DFT results

## PCl₂Br (space group P1, triclinic)
HSE06+D3(BJ) results
calculated minimum direct energy gap: 3.686 eV
direction-averaged hole mass mh (harmonic mean): 0.780 m₀